1. Sr3As4 [Fdd2], (010) surface, 8.9 Å film: PBEsol valence band maximum below the vacuum level 3.32 eV
2. NiCoGeSi3, (11-20) surface slab, about 8 Å thick, with Ir for the outermost Co: PBE average nearest-neighbour interatomic distance 2.357 Å, vertical height h between the lowest and highest atoms 6.380 Å, minimum distance d_min from a substitution site to any atom in the rest of the slab 2.397 Å